[r2SCAN+rVV10] (110) surface of tantalum carrying 3.3 Cl per nm² on the terrace, etch step *TaCl2 + *Cl → TaCl3(g) (the Ta is an adatom, and takes Cl from the terrace), simulation cell with a 1.23 nm² cross-section parallel to the surface (remark: other bonds change too): qTS(Cl) of the reacting atom (Bader) = -0.74 e